Computed values

According to RPBE, the (1 0 0) surface plane of B20 RuGe has a DFT-RPBE adsorption energy E_ads of H of -0.08 eV, a DFT-RPBE adsorption energy E_ads of S of -0.71 eV and a RPBE adsorption energy of H relative to that of S of 0.62 eV.

According to r²SCAN+rVV10, Cs16Cd8OTe15 (space group Pmn21) has a net magnetic moment μ of 0.0 μB per atom.

At the HSE06 hybrid DFT level, AlTe (space group P2/m) shows a calculated minimum direct energy gap of 2.23 eV.

According to r2SCAN meta-GGA, the (40-1) surface of Na2Sr4(O2)5 (space group C2/c) has a γ_surf of 0.4 J/m2.

According to r2SCAN meta-GGA, Sc₄Zr₂Nb₄GeC₈ (space group P2/m) has a net magnetic moment μ of 0.0 μB per atom.

According to r2SCAN meta-GGA, Ru3IrGa3Si2 (space group I4mm) (remark: the magnetic order is undecided) has a maximum local magnetic moment of 0.25 μB, a Js of 0.00 T, an unsigned degree of spin polarisation at EF of 0.00 % and an E(lowest non-FM order) − E(FM) of -1 meV per magnetic atom.

According to r2SCAN meta-GGA, Y₇Ga₁₆Pb (space group P6/mmm) has a modulus of rigidity (G) of 50 GPa and a Young's modulus of elasticity of 124 GPa.

According to HSE06+D3, Ca₄Bi₂S₇ (space group R3̄m) has a calculated VBM–CBM gap of 1.9 eV.

According to r²SCAN+rVV10, the (112̄3) surface plane of Cd₅Te₄S (space group R3m) has a γ_surf of 0.4 J/m2.

According to r2SCAN meta-GGA, Hf3Sn2N2 (space group P-3m1) has a ΔHf of -1.1 eV/atom.

According to r²SCAN+rVV10, Cs2NaBiCl6 (space group Fm-3m) has a ΔHf of -1.9 eV/atom.

According to r2SCAN meta-GGA, Na₄Mg₄RuBi₃ (space group P1̄) has a volumetric mass density of 4.66 g/cm3, an E_hull (compound itself excluded from the hull) of 277 meV per atom and a cohesive energy per atom of 2.19 eV/atom.

At the r²SCAN+D4 level, BiAsO₄ (space group P2₁/m) shows a net magnetic moment μ of 0.0 μB per atom.

According to r2SCAN meta-GGA, anti-CdI2-type Ti₂O (space group P3̄m1) has a modulus of rigidity (G) of 121 GPa and a Young's modulus of elasticity of 302 GPa.

According to r2SCAN meta-GGA, Cu₂FeGaO₄ (space group P2/m) has a modulus of rigidity (G) of 57 GPa and a Young's modulus of elasticity of 153 GPa.

At the r2SCAN meta-GGA level, TlHoO2 (space group R-3m) shows a bulk modulus of 98 GPa.

At the r2SCAN meta-GGA level, Sc₁₉Ti₁₃N₃₂ (space group R32) shows a net magnetic moment μ of 0.0 μB per atom.

At the HSE06 hybrid DFT level, Ge₉Si₈ (space group R3̄m) shows a volume of 25 A^3/atom.

According to r²SCAN+U, GdLuFe15Si15O48 (space group P1) has a volumetric mass density of 4.33 g/cm3.

According to r2SCAN meta-GGA, BaAu₂SnS₄ (space group I222) has a volumetric mass density of 6.03 g/cm3, an E_hull (compound itself excluded from the hull) of 19 meV per atom and a cohesive energy per atom of 3.88 eV/atom. Experiment gives BaAu2SnS4 (orthorhombic, C2221) a density of 6.34 g/cm³ (calculated from lattice parameters).

At the the study of a defect (r²SCAN+rVV10, against HSE06's band edges) level, interstitial H (Hᵢ) in AsSe₂ (space group C2) shows a formation energy of the defect with the Fermi level at mid-gap, under growth conditions that favour it of 1.48 eV.

According to HSE06 hybrid DFT, defect chalcopyrite ZnAl₂Te₄ has a volume of 31 A^3/atom.

According to r2SCAN meta-GGA, Mo₃GaSi₅ (space group I4mm) has a volumetric mass density of 6.72 g/cm3, an E_hull (compound itself excluded from the hull) of 42 meV per atom, a cohesive energy per atom of 5.16 eV/atom and a total density of states (TDOS) at EF of 0.32 per eV per atom.

At the r2SCAN meta-GGA level, MgAl3As3Te (space group Pmc21) shows a bulk modulus of 62 GPa.